Pd2NiGe4 [R-3m]
functional: PBEsol
bulk elastic modulus: 129 GPa

Rb2K2OBr2 [I4/mmm]
functional: PBEsol
bulk elastic modulus: 16 GPa

CsMnInCl6 [P312]
functional: PET-OMat-S (machine-learned potential)
bulk elastic modulus: 15 GPa

ordered Sn0.5Si0.5O2 [C2221]
functional: MACE-MPA-0 (machine-learned potential)
bulk elastic modulus: 19 GPa

Cd3Zn2SeTe4 [R3m]
functional: PET-MAD-S 1.6 (machine-learned potential)
bulk elastic modulus: 43 GPa

In2Ga2B4AsP7 [P1]
functional: MACE-MPA-0+D3(BJ) (machine-learned potential)
bulk elastic modulus: 95 GPa

HfZr2PtAu2Al3 [Amm2]
functional: HSE06
bulk elastic modulus: 155 GPa

KAlTe2 [C2/c]
functional: r2SCAN
bulk elastic modulus: 14 GPa

MoCS [Cmc21]
functional: PET-OMat-S (machine-learned potential)
bulk elastic modulus: 217 GPa

Ru2PN3 [Pm]
functional: MACE-MPA-0 (machine-learned potential)
bulk elastic modulus: 125 GPa

Sc3Rh2Pt [P4/mmm]
functional: SevenNet-0 (machine-learned potential)
bulk elastic modulus: 155 GPa

YRh2As2 [P4/nmm]
functional: PBEsol
bulk elastic modulus: 158 GPa